Calculated properties

PtSnSe in Pca2_1, #29
functional: r²SCAN+rVV10
enthalpy of formation: -0.65 eV atom⁻¹

L-SbOF
functional: DFT-r2SCAN
enthalpy of formation: -1.88 eV atom⁻¹

Ag2ZnPtO4 in P2/m
functional: DFT-HSE06
enthalpy of formation: -0.64 eV atom⁻¹

Y3N2F2 in R-3m, #166
functional: r²SCAN+D4
enthalpy of formation: -2.85 eV atom⁻¹

BaAu2O2 in I4/mmm, #139
functional: DFT-r2SCAN
enthalpy of formation: -1.19 eV atom⁻¹

Cs3CuO3 in P-1
functional: DFT-r2SCAN
enthalpy of formation: -1.15 eV atom⁻¹

Sc2O in C2/c
functional: DFT-PBEsol
enthalpy of formation: -2.06 eV atom⁻¹

CsNa2Ge2Cl7 in Fmm2, #42
functional: DFT-r2SCAN
enthalpy of formation: -1.56 eV atom⁻¹

NiRh2Be6 in P-3m1, #164
functional: DFT-r2SCAN
enthalpy of formation: -0.44 eV atom⁻¹

ScOI in P2_1/c, #14
functional: r²SCAN+rVV10
enthalpy of formation: -2.83 eV atom⁻¹

BaTaN2 in P4/nmm, #129
functional: DFT-r2SCAN
enthalpy of formation: -1.18 eV atom⁻¹

Pb2SiAs in R-3m, #166
functional: optB86b-vdW
enthalpy of formation: 0.03 eV atom⁻¹

ZrNb11N in P4/mmm, no spin
functional: DFT-r2SCAN
enthalpy of formation: -0.28 eV atom⁻¹

CuBe3AlO5 in R3m, #160
functional: r²SCAN+U
enthalpy of formation: -2.78 eV atom⁻¹

trigonal HfMo2O8 in P-31c, #163
functional: r²SCAN+rVV10
enthalpy of formation: -2.56 eV atom⁻¹

Y8ZnHf7N16 in R-3m, #166
functional: DFT-r2SCAN
enthalpy of formation: -1.86 eV atom⁻¹

PbCdF6 in R-3, #148
functional: DFT-r2SCAN
enthalpy of formation: -2.24 eV atom⁻¹

Rb2TlCdGaSe4 in P2_12_12_1, #19
functional: DFT-r2SCAN
enthalpy of formation: -0.99 eV atom⁻¹

ScSi3Te6 in R3, #146
functional: r²SCAN+D4
enthalpy of formation: -0.38 eV atom⁻¹

Pd16B3 in C2/c, #15
functional: DFT-r2SCAN
enthalpy of formation: -0.22 eV atom⁻¹

Na8(NO3)6(O2) in R-3, #148
functional: r²SCAN+rVV10
enthalpy of formation: -0.93 eV atom⁻¹

Ba3SiO in P6_3/m, #176
functional: HSEsol
enthalpy of formation: -1.30 eV atom⁻¹

Ca2InO(OH)3 in R3m, #160
functional: DFT-r2SCAN
enthalpy of formation: -1.93 eV atom⁻¹

BaCa2WO6 in R3, #146
functional: r²SCAN+U
enthalpy of formation: -3.02 eV atom⁻¹

CsBiSb in Fmmm, #69
functional: r²SCAN+rVV10
enthalpy of formation: -0.30 eV atom⁻¹

InPaO3 in R3m, #160, no spin
functional: DFT-HSE06
enthalpy of formation: -2.74 eV atom⁻¹

Nb3V5O20 in P1
functional: r²SCAN+U
enthalpy of formation: -2.57 eV atom⁻¹

CuMg3O4 in I4/mmm, #139
functional: r²SCAN+U
enthalpy of formation: -2.45 eV atom⁻¹

W2TeSe3 in P3m1, #156
functional: r²SCAN+rVV10
enthalpy of formation: -0.46 eV atom⁻¹

Li2Tl2HgCdS4 in P-4m2, #115
functional: DFT-r2SCAN
enthalpy of formation: -0.74 eV atom⁻¹

Bi2Se2S in R-3m, #166
functional: HSE06+D3
enthalpy of formation: -0.42 eV atom⁻¹

vacancy-ordered double perovskite Cs2TiCl6
functional: r²SCAN+rVV10
enthalpy of formation: -2.24 eV atom⁻¹
measured: formation enthalpy = -1797 kJ/mol